Relaxed structures from a DFT study of Bi on Si's site next to S on Si's site in Si (Fd-3m)

They can include metastable forms and reference structures, such as a clean host or a free molecule. Learned potentials proposed many of the starting structures, and made any amorphous part.

A periodic cell (BiSSi254, net moment 1 μB), relaxed in r2SCAN:
256
Lattice="-10.8885 10.8885 10.8885 10.8885 -10.8885 10.8885 10.8885 10.8885 -10.8885" pbc="T T T"
Si 9.525 9.533 -9.522
Si 10.861 8.16 -8.146
Si 14.944 6.827 -6.822
Si 6.803 9.523 -6.803
Si 9.507 12.257 -6.797
Si 12.121 9.475 -6.677
Si 10.885 5.44 -5.441
Si 8.161 8.162 -5.439
Si 13.59 8.16 -5.418
Si 10.832 10.91 -5.388
Si 8.154 13.617 -5.438
Si 9.523 4.078 -4.08
Si 6.801 6.8 -4.078
Si 12.246 6.786 -4.065
Si 4.081 9.525 -4.082
Si 9.495 9.524 -4.051
Si 6.801 12.243 -4.081
Si 5.44 2.701 -2.702
Si 10.887 2.721 -2.718
Si 8.161 5.437 -2.717
Si 13.611 5.432 -2.713
Si 5.441 8.164 -2.719
Si 10.883 8.162 -2.717
Si 8.145 10.885 -2.701
Si 5.441 13.601 -2.726
Si 14.972 1.365 -1.365
Si 6.797 4.073 -1.354
Si 12.25 4.077 -1.355
Si 4.081 6.803 -1.36
Si 9.522 6.8 -1.357
Si 14.969 6.806 -1.363
Si 12.247 9.523 -1.359
Si 4.08 12.246 -1.36
Si 9.525 12.243 -1.357
Si 1.365 14.972 -1.361
Si 6.812 14.955 -1.368
Si 4.101 17.617 -1.437
Si 4.056 1.344 -1.339
Si 6.791 9.524 -1.347
Si 2.71 18.938 -0.117
Si 10.89 0.001 0
Si 16.332 0.001 -0.003
Si 21.75 0.02 -0.006
Si 2.701 2.748 -0.007
Si 8.146 2.701 0.004
Si 13.61 2.718 0.003
Si 5.44 5.442 0.003
Si 10.883 5.437 0.001
Si 2.72 8.167 -0.003
Si 8.163 8.164 0.003
Si 13.609 8.163 0.001
Si 0.003 10.888 0.003
Si 5.437 10.888 0.007
Si 10.889 10.884 0.002
Si 2.721 13.608 0
Si 8.17 13.601 0.003
Si 5.455 16.313 -0.011
Si 0.021 16.352 0.004
Si 1.232 1.489 1.309
Si 14.974 -1.36 1.362
Si 6.783 1.343 1.388
Si 12.25 1.36 1.363
Si 17.691 1.363 1.357
Si 4.077 4.085 1.367
Si 9.52 4.072 1.36
Si 14.97 4.084 1.359
Si 1.358 6.807 1.357
Si 6.804 6.803 1.363
Si 12.245 6.802 1.36
Si 4.082 9.525 1.362
Si 9.526 9.525 1.363
Si 1.362 12.249 1.363
Si 6.804 12.246 1.364
Si -1.35 14.979 1.36
Si 4.087 14.967 1.357
Si 1.378 17.715 1.388
Bi 2.862 -0.14 2.582
Si 10.89 -2.722 2.723
Si 16.332 -2.725 2.724
Si 8.177 0.001 2.724
Si 13.61 -0.005 2.717
Si 19.047 0.002 2.725
Si 5.45 2.749 2.743
Si 10.889 2.723 2.722
Si 16.33 2.721 2.718
Si -0.057 2.778 2.744
Si 13.608 5.444 2.721
Si 2.719 5.452 2.724
Si 8.178 5.453 2.721
Si 0.001 8.168 2.718
Si 5.447 8.167 2.724
Si 10.892 8.169 2.722
Si -2.722 10.89 2.721
Si 2.726 10.888 2.717
Si 8.166 10.887 2.724
Si -0.001 13.61 2.722
Si 5.444 13.608 2.723
Si 2.72 16.322 2.724
Si 14.972 -4.087 4.087
Si 12.25 -1.36 4.082
Si 6.783 -1.334 4.066
Si 9.532 1.364 4.087
Si 14.972 1.35 4.073
Si 1.353 4.103 4.091
Si 6.824 4.101 4.086
Si 12.248 4.084 4.083
Si 17.689 4.085 4.077
Si -1.363 6.809 4.077
Si 4.087 6.807 4.085
Si 9.533 6.811 4.083
Si 14.969 6.806 4.08
Si 1.371 9.526 4.073
Si 6.808 9.526 4.087
Si 4.081 12.249 4.082
Si 9.526 12.249 4.084
Si -1.363 12.25 4.083
Si 1.357 14.966 4.087
Si -1.379 17.675 4.086
Si 4.135 1.489 4.212
Si 5.44 -5.425 5.423
Si 10.887 -5.44 5.444
Si 8.146 -2.718 5.423
Si 13.61 -2.72 5.441
Si 10.889 0 5.445
Si 16.33 -0.004 5.443
Si 8.17 2.725 5.447
Si 13.607 2.703 5.426
Si 5.448 5.449 5.449
Si 10.889 5.448 5.445
Si 16.33 5.44 5.435
Si -2.718 8.169 5.435
Si 2.726 8.168 5.443
Si 8.173 8.167 5.45
Si 0.018 10.891 5.426
Si 5.441 10.888 5.441
Si -2.727 13.61 5.445
Si 2.722 13.61 5.445
Si 8.162 13.611 5.444
Si -5.446 16.325 5.45
Si 5.45 0.02 5.471
Si 2.7 2.778 5.501
Si -0.007 5.456 5.45
Si 9.523 -6.802 6.801
Si 6.797 -4.076 6.796
Si 12.25 -4.078 6.799
Si 4.077 -1.356 6.808
Si 9.52 -1.362 6.794
Si 1.353 1.369 6.825
Si 6.824 1.364 6.823
Si 12.248 1.36 6.806
Si -1.362 4.084 6.806
Si 4.086 4.115 6.838
Si 9.532 4.086 6.809
Si 14.976 4.052 6.774
Si -4.076 6.798 6.789
Si 1.367 6.809 6.807
Si 6.81 6.809 6.81
Si 12.253 6.805 6.806
Si -6.802 9.523 6.8
Si -1.33 9.522 6.774
Si 4.085 9.529 6.806
Si 9.538 9.526 6.813
Si -4.084 12.245 6.806
Si 6.799 12.249 6.799
Si 1.361 12.25 6.806
Si -6.805 14.961 6.813
Si 4.083 14.979 6.794
Si 13.608 5.397 8.119
Si -5.433 8.155 8.147
Si -2.675 10.89 8.119
Si 10.885 -8.164 8.162
Si 8.161 -5.439 8.159
Si 13.611 -5.436 8.155
Si 5.44 -2.719 8.165
Si 10.883 -2.721 8.159
Si 2.719 0.002 8.174
Si 8.178 -0.001 8.175
Si 13.608 -0.002 8.166
Si -0.007 2.728 8.179
Si 5.448 2.727 8.172
Si 10.889 2.723 8.171
Si -2.722 5.444 8.166
Si 8.173 5.449 8.172
Si 2.725 5.465 8.188
Si 0.009 8.169 8.162
Si 5.446 8.169 8.169
Si 10.909 8.17 8.186
Si 2.723 10.89 8.166
Si 8.157 10.887 8.155
Si 5.443 13.616 8.159
Si 6.801 -6.801 9.522
Si 12.246 -6.788 9.509
Si 9.522 -4.079 9.522
Si 6.804 -1.359 9.525
Si 12.245 -1.362 9.524
Si 4.087 1.363 9.53
Si 9.533 1.36 9.533
Si 1.367 4.085 9.532
Si 6.81 4.088 9.532
Si -1.345 6.798 9.52
Si 4.086 6.819 9.541
Si 9.537 6.813 9.535
Si -4.007 9.509 9.451
Si 1.364 9.53 9.528
Si 6.807 9.529 9.528
Si -9.511 9.555 9.55
Si -1.362 12.245 9.527
Si 9.509 12.252 9.509
Si -5.327 10.9 10.771
Si 8.161 -8.161 10.884
Si 5.441 -5.442 10.886
Si 10.883 -5.439 10.884
Si 8.163 -2.719 10.886
Si 5.447 0.001 10.889
Si 2.726 2.721 10.891
Si 8.173 2.727 10.89
Si 0.009 5.44 10.891
Si 5.446 5.447 10.892
Si -2.703 8.155 10.877
Si 2.722 8.173 10.895
Si 8.168 8.17 10.892
S -6.24 8.962 11.684
Si 9.495 -6.773 12.247
Si 6.791 -4.07 12.246
Si 4.082 -1.36 12.247
Si 9.526 -1.36 12.248
Si 1.371 1.35 12.249
Si 6.808 1.365 12.249
Si -1.33 4.052 12.245
Si -4.007 6.729 12.231
Si -1.357 9.523 12.246
Si 4.085 4.084 12.251
Si 1.364 6.806 12.252
Si 6.807 6.806 12.252
Si 8.145 -5.423 13.607
Si 5.437 -2.716 13.61
Si 2.726 -0.005 13.611
Si 0.018 2.703 13.614
Si 5.441 2.718 13.611
Si -2.675 5.397 13.613
Si 2.723 5.444 13.612
Si 8.157 5.432 13.61
Si -5.327 8.049 13.622
Si 1.362 -1.36 14.971
Si 6.804 -1.359 14.969
Si 4.081 1.36 14.971
Si -4.084 4.083 14.968
Si 1.361 4.084 14.973
Si 6.799 4.077 14.971
Si -1.362 6.805 14.968
Si 2.721 -2.722 16.331
Si -0.001 0 16.332
Si 5.444 0.001 16.331
Si 2.722 2.723 16.332
Si 1.357 1.364 17.689
Si 2.72 0.001 19.044
